{"compound": "cubic Ba₂InAsO₆", "space_group": "Fm3̄m", "method": "SevenNet-0 (machine-learned potential)", "V/N [Å^3/atom]": 14}
{"compound": "cubic NbIrSi", "space_group": "F4̄3m", "method": "r²SCAN", "lowest zone-centre optic mode frequency (negative when imaginary) [1/cm]": 233.0}